* trigonal CoAs₂O₆ (space group P3̄1m): r2SCAN+U net magnetization 0.00 Bohr magnetons per atom
* trigonal MgMn₂Sb₂ (space group P3̄m1): r²SCAN ΔH_f -0.26 eV/atom
* tetragonal Sr₂RhH₄ (space group I4/mmm): r²SCAN resistivity ρ at 300 K 21.2 micro-ohm cm
* rhombohedral Hf₃N₂Cl₂ (space group R3m): r2SCAN+rVV10 ΔH_f -1.81 eV/atom
* NaCl-type tin monophosphide: r²SCAN crystal density 5.80 g/cc, energy above the convex hull of competing phases 27 meV/atom, density of states at the Fermi level 0.31 per eV per atom [experiment: density = 5.86 g/cm³ (NaCl type, high-pressure phase quenched to ambient, powder X-ray diffraction)]
* tetragonal Cs₃MgIBr₄ (space group I4/mcm): r²SCAN net magnetization 0.00 Bohr magnetons per atom
* PaRe2 (space group Fd-3m): r²SCAN crystal density 17.95 g/cc, energy above the convex hull of competing phases 47 meV/atom, energy of cohesion 7.30 eV/atom, density of states at the Fermi level 1.33 per eV per atom
* monoclinic SrPbB₈O₁₄ (space group Pm): r²SCAN net magnetization 0.00 Bohr magnetons per atom